Calculated properties

compound  symmetry  method  remark  formation energy [eV per atom]
AlIn3AsBi3  Pmm2  HSE  -  -0.1
VTi2  P-3m1  OFR2  -  0.1
NiPt2Si6  P-3m1  HSE  -  -0.4
MoNbCN  P21/m  optB88-vdW  doubtful: it includes the strain energy of another functional's geometry  -0.7
YAgS2  P-421m  LDA  -  -1.5
WTiRu6  P-6m2  PET-MAD-S 1.6 (machine-learned potential)  -  -0.2
SnZnF6  P312  r²SCAN  -  -2.7
Ru2LaAsP  I4mm  r²SCAN  -  -1.0
PdIn7Au4  P-43m  AM05  -  -0.2
Cd6SeTe5  R3  MACE-MPA-0+D3(BJ) (machine-learned potential)  -  -0.4
Mg4ZnS2Te3  R3m  GGA-PBEsol  -  -0.9
TaWSi2C4  P3m1  PET-OMAD-S (machine-learned potential)  -  0.1
Hf6AuSn  Pm-3  r2SCAN+SOC  doubtful: it includes the strain energy of another functional's geometry  -0.3
ordered Ba0.75Sr0.25  Cmmm  PET-OMat-S (machine-learned potential)  -  0.0
RhAgS2  R-3m  SevenNet-l3i5 (machine-learned potential)  -  -0.3
Ga2NP  P-4m2  r²SCAN  -  -0.4